Calculated properties

[r2SCAN+rVV10] BaBi2S4 (barium bismuth sulfide) [Cc]: bulk modulus B = 28 GPa
[r2SCAN meta-GGA] La2WN4 (lanthanum tungsten nitride) [Fddd]: effective mass of holes in the b direction = 1.2 m₀, hole effective mass along the a axis = 1.8 m₀, mh* along c = 2.1 m₀
[r2SCAN meta-GGA] Ca8In2Ga intermetallic [C2/m]: abs(CQ) for Ga = 11.0 MHz, highest Ga NQR frequency = 5.61 MHz
[r2SCAN meta-GGA] Cu7Ag [I4/mmm]: shear modulus = 49.6 GPa, Young's modulus (Y) = 134 GPa, negative ratio of transverse to axial strain = 0.35, calculated density = 9.41 g/cm3, inverse volume compressibility = 152 GPa, elastic anisotropy (universal index) = 1.8